Within a mean-field microkinetic model on optB88-vdW//rev-vdW-DF2 (worse than guessing on published processes), thermal (plasma-free) ALD of Ir on Ir(111), Ir(acac)(CO)$_{2}$ + Zn(C$_{2}$H$_{5}$)$_{2}$ chemistry (doses: 10 Pa for 2 s then 100 Pa for 10 s, with 5 s purges, acac: acetylacetonate) (remark: this model missed its lab check; the model has no sink for the precursor's carbon, so any that stays limits growth; unlimited, CVD-like growth from an endless supply of gas, with solid C favoured) is found to have a net growth per cycle (GPC) of Ir at 400 °C of 8.2 atoms/nm².

Within a mean-field microkinetic model on optB88-vdW//rev-vdW-DF2 (worse than guessing on published processes), the Ir(Me-amd)(CO)$_{2}$/purge/SiH$_{4}$/purge thermal ALD process for IrSi on IrSi(011) (Si termination, axes b < a < c) (doses: 10 Pa for 2 s then 100 Pa for 10 s, with 5 s purges, Me-amd: N,N'-dimethylacetamidinate) (remark: this model missed its lab check; growth from the precursor alone may be false; the precursor already loosens a ligand as it lands; the model has no sink for the precursor's carbon, so any that stays limits growth; unlimited, CVD-like growth from an endless supply of gas, off the film's composition, with solid C favoured; may be a numerical spike) is found to have a net growth per cycle (GPC) of Ir at 200 °C of 2.4 atoms/nm² and a net growth per cycle (GPC) of Si at 200 °C of 4.0 atoms/nm².